Calculated properties

Task: estimate the HSE06 with spin–orbit coupling result for the Ge/SiGe (Ge content 62.5%) heterojunction, (110) orientation, at the in-plane lattice constant of Ge.
Answer: CBO (second layer relative to the first layer) -0.0556 eV, VBO (first layer relative to the second layer) 0.243 eV, computed band gap of the first layer 0.716 eV and computed band gap of the second layer 0.903 eV

Task: estimate the r2SCAN with HSE06 band edges result for HfSi2 on InAlAs2(001) (remark: this method failed a lab check: a barrier's change between two contacts on one III–V crystal; this method failed a lab check: a barrier's change between two nitrides or other such compounds on Si or Ge).
Answer: electron barrier height 0.423 eV and hole barrier height 0.937 eV

Q: What does r2SCAN+rVV10 give for Cmmm Nb5B6(010) on Pbcm TlF(100) (remark: this method failed a lab check: work of separation)?
A: The work of separation is 1.37 J/m².

Q: What does r2SCAN+rVV10 give for the Mg(0001)/Ba2HfS4(001) interface?
A: The shortest interatomic distance across the interface is 2.52 Å and the dipole-induced potential shift at the interface is 0.949 eV.

Q: What does r2SCAN with HSE06 band edges give for the InGaAs2(001)–IrSi interface (remark: this method failed a lab check: a barrier's change between two contacts on one III–V crystal; this method failed a lab check: a barrier's change between two nitrides or other such compounds on Si or Ge)?
A: The electron barrier height is 0.00417 eV and the hole barrier height is 0.515 eV.

Task: estimate the r2SCAN+rVV10 result for the α-W(110)/YSF(0001) interface (remark: this method failed a lab check: work of separation).
Answer: work of separation 0.854 J/m²

Task: estimate the HSE06 with r2SCAN's spin-orbit shift result for a bilayer with InOBr on top of MoS2.
Answer: computed band gap of the bottom layer 2.07 eV and computed band gap of the top layer 3.65 eV

Task: estimate the HSE06 with spin–orbit coupling result for the GaN/InGaN (In content 12.5%) heterojunction, (0001) orientation, at the in-plane lattice constant of ZnO.
Answer: CBO (second layer relative to the first layer) -0.291 eV, computed band gap of the first layer 3.04 eV and computed band gap of the second layer 2.69 eV

Task: estimate the r2SCAN+rVV10 result for the Ag2BaSnS4(001)/ThNiSn(110) interface.
Answer: work of separation 1.88 J/m², shortest interatomic distance across the interface 2.29 Å and dipole-induced potential shift at the interface 1.20 eV

Q: What does r2SCAN+rVV10 give for the CoSi(100)/KCl(100) interface, coincidence cell 2?
A: The shortest interatomic distance across the interface is 2.48 Å and the dipole-induced potential shift at the interface is 1.47 eV.

Q: What does r2SCAN+rVV10 give for the NdSF(001)/CuGaSe2(101) interface?
A: The work of separation is 0.295 J/m², the shortest interatomic distance across the interface is 2.23 Å and the dipole-induced potential shift at the interface is -0.132 eV.

Q: What does r2SCAN+rVV10 give for the TiN(100)/ScAlN2(100) [wurtzite (11-20)] interface?
A: The shortest interatomic distance across the interface is 2.03 Å and the dipole-induced potential shift at the interface is -1.38 eV.

Task: estimate the r2SCAN+rVV10 with HSE06 band edges result for Fm-3m TiN(100) on Ia-3 Dy2O3(110) (remark: this method failed a lab check: a barrier's change between two metals on one substrate; 4f levels left out).
Answer: electron barrier height 1.22 eV and hole barrier height 4.27 eV

Q: What does HSE06 with spin–orbit coupling give for the AlGaN (Al content 43.75%)/AlGaN (Al content 81.25%) heterojunction, (0001) orientation, at the in-plane lattice constant of AlN (remark: this method failed a lab check: barrier for holes)?
A: The VBO (first layer relative to the second layer) is 0.393 eV.

Q: What does DFT-r2SCAN give for Ca2Pd3O8 [R-3m]?
A: The theoretical density is 5.24 g/cm3, the energy relative to the most stable decomposition products is -9 meV atom⁻¹ and the cohesive energy Ec is 4.45 eV per atom.

Task: estimate the DFT-r2SCAN result for a (100)-oriented surface of B4 Fe4 Pr1 [P4_2/n, tetragonal].
Answer: work function Φ 2.84 eV